DFT results

LaZnSi (P63/mmc) by DFT-HSE06 → near-Fermi-level density of states (DOS, window half-width ≈ 0.2 eV) 0.545 states/eV per atom
CaCo2Sn2(101) surface (#139), 11.7 Å slab by DFT-r2SCAN → near-Fermi-level density of states (DOS, window half-width ≈ 0.2 eV) 0.789 states/eV per atom